Calculated properties

## As4 Cd3 Li6 in R3m
r2SCAN results
computed least direct gap: 0.82 eV

## URhB in P63/mmc
PBE results
density: 12.76 g/cm³
energy above competing phases: 317 meV/atom
cohesive energy: 6.36 eV/atom
states at Fermi level: 0.97 per eV per atom